First-principles data

formula; system; functional; remark; result
amorphous In-Ga oxide (In:Ga = 1:5); "Ga atom (neighbours O at 1.82, 1.87, 1.90 and 1.92 Å; nearest metal Ga at 2.80 Å; 2.12 Å from the defect) at an O vacancy (charge +2; the missing O was bonded to 3 Ga; nearest metals Ga at 1.7 Å, Ga at 2.1 Å, Ga at 2.2 Å, Ga at 2.4 Å and Ga at 3.2 Å)"; HSE06 on r2SCAN geometries; "such values missed their lab check; a learned potential made the glass"; "⁷¹Ga C_Q 23.0 MHz; EFG tensor asymmetry 0.85"
near-interface O vacancy at Al2O3 on cation-terminated In0.5Ga0.5As(001); 4.5 Å into the amorphous Al2O3 from interface 2, the lower cation-terminated (001) face of In0.5Ga0.5As against Al2O3, at a site bonded to 3 Al; TASK; "one site in one model; a lower structure may be missing; the same calculation in HSE06 missed its lab check"; U_eff (q = +1) -0.05 eV